DFT results

Crystal, Symmetry, Case, Theory, Remark, Result, observed
TaWNb4, Cmmm, -, r²SCAN, without LO-TO splitting, highest phonon wavenumber at q = 0 (without LO–TO splitting) 214 1/cm, -
MnP-type PdSn, -, -, HSE06, without LO-TO splitting, highest phonon wavenumber at q = 0 (without LO–TO splitting) 188 1/cm, -
VP4, C2/c, -, r²SCAN, without LO-TO splitting, highest phonon wavenumber at q = 0 (without LO–TO splitting) 499 1/cm, -
MoW2Mn6Pt3, C2/m, -, PBEsol, -, average distance d_avg from Mo to the 12 nearest atoms 2.632 angstrom; average distance d_avg from W to the 12 nearest atoms 2.635 angstrom, -
Ga3AlN4, I-42m, "-4.5% uniaxial strain along [001], other dimensions held", B1WC, -, calculated bandgap energy 3.8 eV, "Al0.25Ga0.75N (alloy): optical gap = 4.2 eV (film, nanostructure, 10 K, approximate absorption edge, waveguide layer in GaN quantum dot heterostructure, photoluminescence excitation)"
BaYAgS2Se, Cmcm, -, HSE06, -, enthalpy of formation -1.8 eV per atom, -
La-Au-Al compound LaAuAl6, "P4/mmm, no. 123", -, HSE06, -, "near-Fermi-level density of states (DOS, window half-width ≈ 0.2 eV) 0.212 states/eV per atom", -
strontium niobium oxide Sr2NbO4, "I4/mmm, no. 139", at 5 GPa, MACE-MPA-0 (machine-learned potential), -, V/N 14 Å3/atom, -
hexagonal cadmium(II) sulfide, -, "+2% uniaxial strain along [0001], other dimensions held", HSE06, -, calculated direct band gap 2.122 eV, "unstrained CdS (greenockite, P63mc): band gap = 2.4 eV"
TiNbMoAl, P4mm, -, r²SCAN, -, "near-Fermi-level density of states (DOS, window half-width ≈ 0.2 eV) 0.467 states/eV per atom; mean Fermi speed 2.952 10⁵ m/s; direction-averaged Drude plasma frequency 2.870 eV; Drude ħω_p (ab-plane component) 2.953 eV; intraband plasma energy for polarisation parallel to the c axis 2.696 eV; bulk resistivity × MFP, directional mean 25.69 10⁻¹⁶ Ω m²", -
hafnium gallium antimonide Hf2GaSb3, "P-4m2, no. 115", at 1.5 GPa, PET-MAD-S 1.6 (machine-learned potential), -, V/N 22 Å3/atom, -
MgN6, Fddd, -, r²SCAN, -, enthalpy of formation 0.1 eV per atom, -
Ba2TaSnO6, Fm-3m, -, MACE-MPA-0 (machine-learned potential), -, V/N 15 Å3/atom, -
Sr-Pd-Ni compound SrPdNi, "Imma, no. 74", -, HISS, -, V/N 19 Å3/atom, -
In3GaNSb3, "R3m, no. 160", -, HSE06, -, calculated bandgap energy 0.0 eV, -
WMo2S4Te2, Cm, +1% uniaxial strain along [010], rVV10, -, maximum distance from S to its first-shell neighbors 2.465 angstrom; mean transverse strain ε_trans -0.250 %, -
LiScSe2, R-3m, -, AM05, -, CBM effective mass 0.54 mₑ, -
InAsO4, C2221, -, LDA, -, CBM effective mass 0.38 mₑ, -
rubidium copper hafnium sulfide Rb2Cu2HfS4, "C222, no. 21", -1.5% uniaxial strain along [001], HSE06, -, calculated direct band gap 3.559 eV; strain energy per atom 1.168 meV/atom; axial stress under uniaxial loading (tensile positive) -0.997 GPa, -
Mg2Hg3STe4, R3m, -, PBEsol, -, arithmetic mean of the Voigt and Reuss shear moduli 11.98 GPa; isotropic Young's modulus in the Voigt–Reuss–Hill (VRH) scheme 32.74 GPa; C11 61.06 GPa; C12 32.89 GPa; C13 28.61 GPa; C33 65.35 GPa, -
Ti-Cu compound Ti3Cu4, "I4/mmm, no. 139", "+1% uniaxial strain along [001], other dimensions held", EAM (force field), doubtful: it relaxed to a cell whose proportions differ from the given one's by over 8%; without LO-TO splitting, highest phonon wavenumber at q = 0 (without LO–TO splitting) 270 1/cm, -
Sr2OI2, "Ibam, no. 72", +1% biaxial strain in the (100) plane, HSE06, -, calculated direct band gap 4.413 eV, -
NiSnO3 (nickel(II) stannate), "R-3, no. 148", -2.25% uniaxial strain along [11-20], HSE06, without LO-TO splitting, highest phonon wavenumber at q = 0 (without LO–TO splitting) 658 1/cm, -
Cu3In, I4/mmm, -, HSE06, -, V/N 14 Å3/atom, -
Ga2B4As3Bi3, P3m1, -, WC, doubtful: it includes the strain energy of another functional's geometry, enthalpy of formation 0.3 eV per atom, -
C2F4, P21/c, -, r²SCAN+D3(BJ), -, lowest zone-center optical phonon frequency (negative if imaginary) 53.38 1/cm, -
FrCsAgScCl6, "F-43m, no. 216", -, PET-MAD-S 1.6 (machine-learned potential), -, enthalpy of formation -2.1 eV per atom, -
calcium magnesium nitride Ca2MgN2, "C2/m, no. 12", +1% biaxial strain in the (001) plane, HSE06, -, lowest zone-center optical phonon frequency (negative if imaginary) 137.6 1/cm, -
Mo-W compound Mo5W4, "P-3m1, no. 164", -, r²SCAN, -, density 14.23 g/cc; mean distance to the closest neighbouring atom 2.727 angstrom; lattice constant a 4.472 angstrom; unit cell dimension c 8.184 angstrom; mean bond length between the Mo site and its 8 nearest neighbours 2.735 angstrom, -
Cu3AsTe4, "I-42m, no. 121", -, PET-OMat-S (machine-learned potential), -, enthalpy of formation 0.0 eV per atom, -
Mo3S3Se2Te, "P3m1, no. 156", -, GFN1-xTB (tight binding), doubtful: it relaxed to a cell whose proportions differ from the given one's by over 8%; without LO-TO splitting, highest phonon wavenumber at q = 0 (without LO–TO splitting) 356 1/cm, -
Hf-Ti-Ir-Zn compound HfTiIr4Zn2, "P4/mmm, no. 123", -, PBEsol, -, "near-Fermi-level density of states (DOS, window half-width ≈ 0.2 eV) 0.120 states/eV per atom; arithmetic mean of the Voigt and Reuss shear moduli 103.4 GPa; isotropic Young's modulus in the Voigt–Reuss–Hill (VRH) scheme 271.6 GPa; C11 400.1 GPa; C12 125.1 GPa; C13 201.4 GPa", -